Simulation summary

crystal & case & method & remark & E^f (q = +1) [eV] & E^f (q = -1) [eV] \\
\hline
nitrogen substituting for oxygen in amorphous InGaZnO4 with a low density of 5.53 g/cm³ & host O site with Ga/Zn/In/Zn neighbours originally at 1.83/1.98/2.16/2.49 Å, EF at CB minimum, w.r.t. ½N2 and ½O2 & HSE06 & a learned potential made the glass; not checked against measurements, and a related check on crystals missed; one site in one model & 6.03 & 3.82 \\